Simulation summary

low-density amorphous InGaZnO4 (5.53 g/cm³), O atom (bonded to 3 In and 1 Zn; 3.84 Å from the defect) at an O vacancy (charge 0; the missing O was bonded to 2 In and 1 Ga; nearest metals Ga at 1.2 Å, In at 1.8 Å, In at 2.6 Å, Ga at 3.3 Å and Zn at 3.6 Å) by r2SCAN (remark: not checked against measurements; a learned potential made the glass; with the core hole its sign may differ) => O 1s binding energy shift in the initial-state approximation, relative to the O mean in the pristine film -0.26 eV, change in the atom's initial-state O 1s binding energy on introducing the defect -0.09 eV